First-principles data

Crystal & Symmetry & Functional & Result \\
\hline
CaInSCl & R3m, no. 160 & rVV10 & K$_{0}$ 24 GPa \\
PbSi$_{5}$C$_{6}$ & P$\bar{4}$m2, no. 115 & DFT-PBEsol & formation energy from the elements 0.11 eV atom⁻¹ \\